Calculated properties

According to G0W0 from r2SCAN, Ba6BiAlB6O18 (P-3m1) has a calculated G₀W₀ quasiparticle band gap of 5.15 eV. At the G0W0 from r2SCAN level, Sr2CN2F2 (P6_3/mmc) shows a calculated G₀W₀ quasiparticle band gap of 6.43 eV.